First-principles data

compound; case; functional; remark; base-10 logarithm of the equilibrium fractional coverage of the intact adsorbate at 250 °C, without reactions
methylated amorphous SiO2 (a model of SiOCH), with 2.8 Si-CH3 and 1.4 OH per nm²; Mo(C6H6)2 adsorbed, 1.45 nm² cell, gas at 10 Pa; transition-state theory on r2SCAN+rVV10; "not checked against measurements; a structure isn't fully relaxed; one patch of a glass that a learned potential made; the slab may have a lower form"; -6.4